| formula | space group | system | method | remark | result |
|---|---|---|---|---|---|
| YPdIn | P-62m | r2SCAN structure | DFT-r2SCAN | - | areal ballistic conductance for transport normal to the (0001) plane 0.592 ×10¹⁵ S/m²; areal ballistic conductance for transport normal to the (10-10) plane 0.341 ×10¹⁵ S/m²; areal ballistic conductance for transport normal to the (11-20) plane 0.343 ×10¹⁵ S/m²; areal ballistic conductance for transport normal to the (10-11) plane 0.585 ×10¹⁵ S/m² |
| molybdenum boron carbide | Cmcm | r²SCAN meta-GGA geometry, axes labelled b, a, c from longest to shortest | DFT-r2SCAN | the lattice has imaginary phonons at 295 K in one or more functionals | areal ballistic conductance for transport normal to the (111) plane 0.757 ×10¹⁵ S/m² |
| L12 ZrRh3 | - | - | r²SCAN + SOC | not checked against measurements | areal ballistic conductance for transport normal to the (001) plane 0.979 ×10¹⁵ S/m²; areal ballistic conductance for transport normal to the (110) plane 1.00 ×10¹⁵ S/m²; areal ballistic conductance for transport normal to the (111) plane 1.03 ×10¹⁵ S/m²; orientation-averaged ballistic conductance per unit area 1.01 ×10¹⁵ S/m² |
| Li5Ni3N3 | P-62m | - | DFT-r2SCAN | not checked against measurements | areal ballistic conductance for transport normal to the (0001) plane 1.28 ×10¹⁵ S/m²; areal ballistic conductance for transport normal to the (10-10) plane 0.117 ×10¹⁵ S/m²; areal ballistic conductance for transport normal to the (11-20) plane 0.122 ×10¹⁵ S/m²; areal ballistic conductance for transport normal to the (10-11) plane 1.09 ×10¹⁵ S/m²; orientation-averaged ballistic conductance per unit area 0.654 ×10¹⁵ S/m² |
| α-NbPd3 | - | - | DFT-r2SCAN | not checked against measurements | areal ballistic conductance for transport normal to the (001) plane 0.452 ×10¹⁵ S/m²; areal ballistic conductance for transport normal to the (100) plane 0.591 ×10¹⁵ S/m²; areal ballistic conductance for transport normal to the (110) plane 0.634 ×10¹⁵ S/m²; areal ballistic conductance for transport normal to the (101) plane 0.563 ×10¹⁵ S/m²; areal ballistic conductance for transport normal to the (111) plane 0.614 ×10¹⁵ S/m²; orientation-averaged ballistic conductance per unit area 0.559 ×10¹⁵ S/m² |
| A15 Mo3Sn | Pm-3n | - | r²SCAN + SOC | not checked against measurements | areal ballistic conductance for transport normal to the (001) plane 0.768 ×10¹⁵ S/m²; areal ballistic conductance for transport normal to the (110) plane 0.741 ×10¹⁵ S/m²; areal ballistic conductance for transport normal to the (111) plane 0.739 ×10¹⁵ S/m²; orientation-averaged ballistic conductance per unit area 0.750 ×10¹⁵ S/m² |
| RuAl6 | Cmcm | r²SCAN geometry, b < a < c setting | r²SCAN + SOC | - | areal ballistic conductance for transport normal to the (111) plane 0.315 ×10¹⁵ S/m² |
| polarite (Pd2PbBi) | - | r²SCAN geometry, b < a < c setting | DFT-PBEsol | - | areal ballistic conductance for transport normal to the (111) plane 0.395 ×10¹⁵ S/m² |
| A15 Nb3Os | Pm-3n | crystal structure from r2SCAN | r²SCAN + SOC | - | areal ballistic conductance for transport normal to the (001) plane 0.620 ×10¹⁵ S/m²; areal ballistic conductance for transport normal to the (110) plane 0.675 ×10¹⁵ S/m²; areal ballistic conductance for transport normal to the (111) plane 0.710 ×10¹⁵ S/m² |
| Nb4AlC3 | P63/mmc | r2SCAN structure | LAK | - | areal ballistic conductance for transport normal to the (0001) plane 0.250 ×10¹⁵ S/m²; areal ballistic conductance for transport normal to the (10-10) plane 0.377 ×10¹⁵ S/m²; areal ballistic conductance for transport normal to the (11-20) plane 0.382 ×10¹⁵ S/m²; areal ballistic conductance for transport normal to the (10-11) plane 0.376 ×10¹⁵ S/m² |
| RbTe2O6 | Fd-3m | crystal structure from r2SCAN | DFT-r2SCAN | its Fermi surface is small, so slight doping could change this greatly | areal ballistic conductance for transport normal to the (001) plane 0.0461 ×10¹⁵ S/m²; areal ballistic conductance for transport normal to the (110) plane 0.0506 ×10¹⁵ S/m²; areal ballistic conductance for transport normal to the (111) plane 0.0523 ×10¹⁵ S/m² |
| CuPtAsS2 | Cmc2_1 | at the r2SCAN equilibrium geometry, lattice constants ordered a < c < b | DFT-PBEsol | its Fermi surface is small, so slight doping could change this greatly; it has a gap, or nearly one, in some functional, so may be no metal | areal ballistic conductance for transport normal to the (111) plane 0.0438 ×10¹⁵ S/m² |
| titanium monosulphide | P-6m2 | crystal structure from r2SCAN | DFT-HSE06 | - | areal ballistic conductance for transport normal to the (0001) plane 0.0646 ×10¹⁵ S/m²; areal ballistic conductance for transport normal to the (10-10) plane 0.0758 ×10¹⁵ S/m²; areal ballistic conductance for transport normal to the (11-20) plane 0.0764 ×10¹⁵ S/m²; areal ballistic conductance for transport normal to the (10-11) plane 0.0750 ×10¹⁵ S/m² |
| YPd2Si2 | I4/mmm | - | DFT-r2SCAN | not checked against measurements | areal ballistic conductance for transport normal to the (001) plane 0.824 ×10¹⁵ S/m²; areal ballistic conductance for transport normal to the (100) plane 0.562 ×10¹⁵ S/m²; areal ballistic conductance for transport normal to the (110) plane 0.545 ×10¹⁵ S/m²; areal ballistic conductance for transport normal to the (101) plane 0.624 ×10¹⁵ S/m²; areal ballistic conductance for transport normal to the (111) plane 0.570 ×10¹⁵ S/m²; orientation-averaged ballistic conductance per unit area 0.667 ×10¹⁵ S/m² |
| B2 ScCu | - | crystal structure from r2SCAN | DFT-r2SCAN | - | areal ballistic conductance for transport normal to the (001) plane 0.728 ×10¹⁵ S/m²; areal ballistic conductance for transport normal to the (110) plane 0.809 ×10¹⁵ S/m²; areal ballistic conductance for transport normal to the (111) plane 0.836 ×10¹⁵ S/m² |
| aluminium diboride | P6/mmm | crystal structure from r2SCAN | DFT-HSE06 | - | areal ballistic conductance for transport normal to the (0001) plane 0.998 ×10¹⁵ S/m²; areal ballistic conductance for transport normal to the (10-10) plane 0.752 ×10¹⁵ S/m²; areal ballistic conductance for transport normal to the (11-20) plane 0.714 ×10¹⁵ S/m²; areal ballistic conductance for transport normal to the (10-11) plane 0.817 ×10¹⁵ S/m² |